Computed values

- In₂SbAs [P-4m2, no. 115]: r2SCAN+rVV10 incompressibility 52 GPa
- β-Mo₂HfO₈ [C2/c, no. 15]: r²SCAN incompressibility 107 GPa
- Heusler Ni2MnSn [Fm-3m]: r²SCAN incompressibility 153 GPa
- eta2-AlCu: r²SCAN incompressibility 127 GPa
- ZrFe₂O₅ [Cmcm, no. 63]: r2SCAN+U incompressibility 169 GPa
- BaGaSi5O2N7 [P1]: r²SCAN incompressibility 159 GPa
- Sn₈Co [P-62m, no. 189]: r²SCAN incompressibility 50 GPa
- In₃Zr₃Hf₂ [P6₃/mcm, no. 193], without spin polarization: r²SCAN incompressibility 107 GPa
- RuThSi₃ [I4mm, no. 107]: r²SCAN incompressibility 136 GPa
- Sr₃GeBr₂ [C2/m, no. 12]: r²SCAN incompressibility 24 GPa
- RuCo₃Sr₆O₁₂ [R32, no. 155]: r2SCAN+U incompressibility 131 GPa
- CaCN2 [R-3m]: r²SCAN incompressibility 75 GPa